First-principles data

Formula  System  Theory  Remark  Result
elementary step CHC* → C2* + H* on CN-covered Ru(0001) with 3.9 preadsorbed CN per nm²  1.02 nm² cell  r²SCAN+rVV10//rev-vdW-DF2  not checked against measurements  reaction energy (each species adsorbed separately) 0.70 eV
otherwise clean Si(001)-2×1  reaction H* + H* → H2(g) (recombinative desorption) at neighbouring atoms of two dimers in one row (Si-H and Si-H), 2.36 nm² cell  r²SCAN+rVV10  not checked against measurements; a bare dimer is flat rather than buckled in some state; the reference surface relaxed to a lower form  reaction energy (to the separated products) 1.97 eV; reaction energy (to the adsorbed products, before desorption) 2.13 eV
model SiOCH: methylated a-SiO2, 2.8 Si-CH3 nm⁻², 1.4 OH nm⁻²  reaction [C3H8Si]H* + RuO4 → [C3H8Si]ORuO2(OH)* at a full inhibitor layer of (dimethylamino)trimethylsilane (bound by SiMe3(NMe2) + H* → SiC3H9* + C2H7N; 0.7 per nm²), 1.45 nm² cell  rev-vdW-DF2//r²SCAN+rVV10  not checked against measurements; one patch of a glass that a learned potential made; the slab may have a lower form  reaction energy (from the separated reactants to the adsorbed products) -0.58 eV
reaction NiO(dmap)* → Ni(dmap)* + O* on Ni(111)  dmap: 1-dimethylamino-2-propoxide  optB88-vdW//rev-vdW-DF2  this method puts whole depositions too far uphill  reaction energy (each species adsorbed separately) 0.18 eV
TiSi2(111) surface reaction Si3H8* → SiH3SiH2SiH2* + H* (C54 structure, Si-terminated slab, 10.3 at./nm² of preadsorbed Cl)  1.36 nm² cell  optB88-vdW//rev-vdW-DF2  not checked against measurements; the surface itself rearranges; the layer rearranges into a lower form than its reference; an adsorbed state may be short-lived; it may split as it lands; the layer has a lower arrangement that the search missed; may include a further rebuilding of the surface  reaction energy (each species adsorbed separately) 0.33 eV
bare Co(0001)  reaction Ru(tmm)(CO)3 → C7H5O3Ru* + H* (by C-H scission; Ru(tmm)(CO)3 = tricarbonyl(trimethylenemethane)ruthenium) at a full inhibitor layer of acetylacetone (enol) (bound by Hacac → C5H7O2* + ½ H2; 2.7 per nm²), 1.47 nm² cell  rev-vdW-DF2//r²SCAN+rVV10  not checked against measurements; the inhibitors move aside, over an unknown barrier  reaction energy (from the separated reactants to the adsorbed products) 0.94 eV
reaction Rh(EtCp)* → Rh* + (EtCp)* on Rh(211)  -  rev-vdW-DF2  this method puts whole depositions too far uphill  reaction energy (each species adsorbed separately) 0.11 eV
the reaction CH3N(CH3)CH2C(CH3)(O)O* → CH3N(CH3)CH2C(CH3)O* + O* on Cu(111)  -  rev-vdW-DF2  not checked against measurements  reaction energy (each species adsorbed separately) 0.45 eV
amorphous-phase Y2O3  reaction Y-O + H2O → Y-OH + H-O of one molecule with one Y-O bond, at one 2.32 Å bond picked for a low transition state, with the attacked Y bonded to 6 O, and the leaving O to 3 Y at angles of 96° and 131° to the bond  rev-vdW-DF2 on r²SCAN+rVV10 geometries  the same calculation in r2SCAN+rVV10 missed its lab check on reaction energies; a learned potential made the glass; other bonds change too; the search is unsure in glasses with a metal; the molecule falls apart with no barrier  reaction energy (from the free gas and the empty glass, negative if favourable) -1.14 eV
clean (110) facet of W  reaction Hf(MeCp)2Me(OMe) → C14H19HfO* + H* (by C-H scission; Hf(MeCp)2Me(OMe) = methoxo(methyl)bis(methylcyclopentadienyl)hafnium) at a full inhibitor layer of acetylacetone (enol) (bound by Hacac → C5H7O2* + ½ H2; 2.7 per nm²), 1.48 nm² cell  r²SCAN+rVV10  not checked against measurements  reaction energy (from the separated reactants to the adsorbed products) 0.06 eV
decomposition of chemisorbed or physisorbed CH2OH to surface-bound HCHO and H on Al/Sc-terminated Al3Sc(111)  -  r²SCAN+rVV10//rev-vdW-DF2  not checked against measurements  reaction energy (each species adsorbed separately) -1.21 eV
wurtzite CoO(0001) with 5.7 bridging OH per nm² (a model of native cobalt oxide)  reaction C5H7O2* + H2O → Hacac + OH* at a full inhibitor layer of acetylacetone (enol) (bound by Hacac + OH* → C5H7O2* + H2O; 2.8 per nm²), 1.40 nm² cell  optB88-vdW//r²SCAN+rVV10  r2SCAN+rVV10 missed its lab check on layers' densities and losses; this method nearly closes the oxide's gap  reaction energy (from the separated reactants to the adsorbed products) 0.44 eV; reaction energy (from the separated reactants to the separated products) 1.12 eV; reaction energy (from the separated reactants to the separated products, with the surface annealed) 0.96 eV; desorption energy of the gaseous product 0.67 eV
OSG (SiCOH) with one methyl group per three Si atoms (modeled as Si30C10O55H30)  reaction Si-O + HF → Si-F + H-O of one molecule with one Si-O bond, at one 1.61 Å bond picked as typical, with the attacked Si bonded to 4 O, and the leaving O to 2 Si at an angle of 132° to the bond  r²SCAN+rVV10  this method missed its lab check on reaction energies; the glass is a bond-switching model  reaction energy (from the free gas and the empty glass, negative if favourable) 0.13 eV
stepped (0001) surface of 4H-SiC (bilayer step height), all other surface sites capped by H  reaction SiH3* + H* → SiH2* + H2(g) (elimination from an adsorbed fragment; the group's H leaves with the other site's H, and its Si atom bonds to that site) at an atom of a step's edge and the lower terrace's nearest (C-SiH3 and Si-H), 2.62 nm² cell  RPBE//r²SCAN+rVV10  not checked against measurements  reaction energy (to the separated products) 0.42 eV; reaction energy (to the adsorbed products, before desorption) 0.43 eV; desorption energy of the gaseous product -0.01 eV
reaction Ta(N(CH3)2)* + H* → Ta* + HN(CH3)2* on Si-terminated TaSi2(10-12)  -  rev-vdW-DF2  this method puts whole depositions too far uphill  reaction energy (each species adsorbed separately) 1.10 eV
surface decomposition of SiFI* to SiI* + F* on the Si termination of NiSi2(111)  -  rev-vdW-DF2  not checked against measurements  reaction energy (each species adsorbed separately) -0.34 eV